First-principles data

| compound | space group | case | functional | result |
|---|---|---|---|---|
| SnHfSrS<sub>4</sub> | #62 | carriers: electrons | HSE06 with spin-orbit coupling where it matters, at 300 K | density-of-states mass of the electrons in HSE06 1.24 mₑ |
| Sn<sub>5</sub>PoTe<sub>4</sub> | #160 | - | HSE06 with spin-orbit coupling where it matters, at 300 K | density-of-states mass of the electrons in HSE06 0.23 mₑ |
| GaZnON | #156 | - | HSE06 with spin-orbit coupling where it matters, at 300 K | density-of-states mass of the electrons in HSE06 0.22 mₑ |
| BaIn2Se2 | R-3m | carriers: both | HSE06 with spin-orbit coupling where it matters, at 300 K | density-of-states mass of the electrons in HSE06 1.65 mₑ; density-of-states mass of the holes in HSE06 0.34 mₑ |
| Ga<sub>2</sub>ZnSiN<sub>4</sub> | #121 | - | HSE06 with spin-orbit coupling where it matters, at 300 K | density-of-states mass of the electrons in HSE06 0.27 mₑ |
| PdSrO<sub>3</sub> | #62 | carriers: electrons | HSE06 with spin-orbit coupling where it matters, at 300 K | density-of-states mass of the electrons in HSE06 3.65 mₑ |
| SrTl<sub>2</sub>Te<sub>2</sub> | #166 | carriers: both | HSE06 with spin-orbit coupling where it matters, at 300 K | density-of-states mass of the electrons in HSE06 1.26 mₑ; density-of-states mass of the holes in HSE06 0.27 mₑ |
| ScSbSe<sub>2</sub>S | #62 | carriers: electrons | HSE06 with spin-orbit coupling where it matters, at 300 K | density-of-states mass of the electrons in HSE06 1.36 mₑ |
| AlZnON | #160 | - | HSE06 with spin-orbit coupling where it matters, at 300 K | density-of-states mass of the electrons in HSE06 0.29 mₑ |
| SnZnO<sub>2</sub> | #29 | carriers: electrons | HSE06 with spin-orbit coupling where it matters, at 300 K | density-of-states mass of the electrons in HSE06 1.49 mₑ |
| CdMg<sub>3</sub>Ba<sub>2</sub>As<sub>4</sub> | #21 | carriers: both | HSE06 with spin-orbit coupling where it matters, at 300 K | density-of-states mass of the electrons in HSE06 0.65 mₑ; density-of-states mass of the holes in HSE06 0.62 mₑ |
| antimony telluride iodide | #62 | carriers: electrons | HSE06 with spin-orbit coupling where it matters, at 300 K | density-of-states mass of the electrons in HSE06 1.14 mₑ |
| Zn<sub>2</sub>AgLuTe<sub>4</sub> | #160 | - | HSE06 with spin-orbit coupling where it matters, at 300 K | density-of-states mass of the electrons in HSE06 1.73 mₑ |
| ScAsSe<sub>2</sub>S | #11 | - | HSE06 with spin-orbit coupling where it matters, at 300 K | density-of-states mass of the electrons in HSE06 1.23 mₑ |
| molybdenum(IV) selenide | #186 | carriers: electrons | HSE06 with spin-orbit coupling where it matters, at 300 K | density-of-states mass of the electrons in HSE06 1.93 mₑ |
| In<sub>5</sub>As<sub>3</sub>Se<sub>3</sub> | #25 | - | HSE06 with spin-orbit coupling where it matters, at 300 K | density-of-states mass of the electrons in HSE06 0.09 mₑ |
| Si<sub>8</sub>BC<sub>8</sub>P | #156 | carriers: electrons | HSE06 with spin-orbit coupling where it matters, at 300 K | density-of-states mass of the electrons in HSE06 0.79 mₑ |
| ZnAl4P4S | P3m1 | - | HSE06 with spin-orbit coupling where it matters, at 300 K | density-of-states mass of the electrons in HSE06 1.58 mₑ |
| GaBeAsTe | #31 | - | HSE06 with spin-orbit coupling where it matters, at 300 K | density-of-states mass of the electrons in HSE06 1.01 mₑ |
| AlZnAsSe | #156 | - | HSE06 with spin-orbit coupling where it matters, at 300 K | density-of-states mass of the electrons in HSE06 0.16 mₑ |
| GaLiGeO<sub>4</sub> | #91 | - | HSE06 | density-of-states mass of the electrons in HSE06 0.34 mₑ; complexity factor of the electrons in HSE06 1; electron mass in HSE06, in the lightest direction 0.34 mₑ; electron mass in HSE06, in the heaviest direction 0.35 mₑ; least vertical distance from the electrons' band to the next, near its edge, in HSE06 2.18 eV; assured complexity factor of the electrons in HSE06 1 |
| PtSeS | #160 | - | HSE06 with spin-orbit coupling where it matters, at 300 K | density-of-states mass of the electrons in HSE06 1.15 mₑ |
| AlZn<sub>2</sub>AgSe<sub>4</sub> | #121 | - | HSE06 with spin-orbit coupling where it matters, at 300 K | density-of-states mass of the electrons in HSE06 0.15 mₑ |
| AgCsTe | #12 | carriers: both | HSE06 with spin-orbit coupling where it matters, at 300 K | density-of-states mass of the electrons in HSE06 0.24 mₑ; density-of-states mass of the holes in HSE06 2.02 mₑ |
| Sn<sub>3</sub>TiO<sub>8</sub> | #7 | carriers: electrons | HSE06 with spin-orbit coupling where it matters, at 300 K | density-of-states mass of the electrons in HSE06 0.58 mₑ |
| IGZO | #74 | carriers: electrons | HSE06 with spin-orbit coupling where it matters, at 300 K | density-of-states mass of the electrons in HSE06 0.25 mₑ |
| In<sub>3</sub>CdAsSe<sub>4</sub> | #156 | - | HSE06 with spin-orbit coupling where it matters, at 300 K | density-of-states mass of the electrons in HSE06 0.09 mₑ |
| TiSnS3 | Pnma | carriers: electrons | HSE06 with spin-orbit coupling where it matters, at 300 K | density-of-states mass of the electrons in HSE06 2.99 mₑ |
| LiBeP | Pnma | - | HSE06 with spin-orbit coupling where it matters, at 300 K | density-of-states mass of the electrons in HSE06 2.31 mₑ |
| ScAsSe<sub>3</sub> | #176 | carriers: electrons | HSE06 with spin-orbit coupling where it matters, at 300 K | density-of-states mass of the electrons in HSE06 1.80 mₑ |
| PbS2 | P-3m1 | - | HSE06 | density-of-states mass of the electrons in HSE06 1.07 mₑ; complexity factor of the electrons in HSE06 5.8; electron mass in HSE06, in the lightest direction 0.30 mₑ; electron mass in HSE06, in the heaviest direction 0.35 mₑ; least vertical distance from the electrons' band to the next, near its edge, in HSE06 2.75 eV; assured complexity factor of the electrons in HSE06 1 |
| InAsSe<sub>3</sub> | #62 | carriers: electrons | HSE06 with spin-orbit coupling where it matters, at 300 K | density-of-states mass of the electrons in HSE06 0.57 mₑ |